We ran r2SCAN on an O atom (bonded to 1 In, 1 Ga and 1 Zn; 3.28 Å from the defect) at interstitial H (charge -1; as a hydroxyl; nearest metals Ga at 2.3 Å, Zn at 2.6 Å, Ga at 2.6 Å, In at 2.8 Å and Zn at 2.9 Å) in amorphous oxide with a metal composition of In:Ga:Zn = 1:4:1 (remark: such values missed their lab check; a learned potential made the glass; metals trap two of the electrons, and in HSE06 such forms are almost never as stable as charge +1; includes a lasting rearrangement of the glass) and found that its C_Q(¹⁷O) is 5.50 MHz and its asymmetry ηQ of the quadrupole coupling tensor is 0.19.
We ran rev-vdW-DF2 on the band of the Si-O stretch of OH bonded to Si (mixed with the motion of the slab's own bonds; the higher in wavenumber of 2 such; 2 modes per cell) at the reacting site after the step O-H* + HfCl4 → O-HfCl3* + HCl on hydroxylated (101) face of α-cristobalite SiO2 with 4.9 OH nm⁻² present as single silanols (in-plane cell area of 1.6 nm²) (remark: not checked against measurements; the product may have lower forms) and found that its infrared band strength per cell for out-of-plane polarisation is 2.8 km/mol.
When a Ga atom (with a share of the trapped electrons; neighbours O at 1.92, 1.93 and 1.94 Å; nearest metal Zn at 2.49 Å; 1.62 Å from the defect) at an O vacancy holding one H (charge -1; as H on metal; the missing O was bonded to 1 Ga and 2 Zn; nearest metals Ga at 1.6 Å, Zn at 1.7 Å, Zn at 2.3 Å, Zn at 3.1 Å and Zn at 3.2 Å) in amorphous In-Ga-Zn oxide (In:Ga:Zn = 1:1:4) is calculated with HSE06 ΔSCF on r²SCAN geometries (remark: not checked against measurements; a learned potential made the glass; metals trap two of the electrons, and in HSE06 such forms are almost never as stable as charge +1; without the cell's charged background, about 0.2 eV higher per unit of positive charge), the Ga 2p core-level binding energy shift relative to the Ga average in the defect-free film is -0.45 eV.
When MoO2I2(ads) → MoO2I(ads) + I(ads) on Mo(110) at a Zn precoverage of 14.3 nm⁻² (in-plane cell area 1.12 nm²) is calculated with RPBE//rev-vdW-DF2 (remark: an adsorbed state may be short-lived; it may split as it lands; the top lies below the separated reactants or products), the activation barrier relative to the adsorbed reactant is -0.02 eV.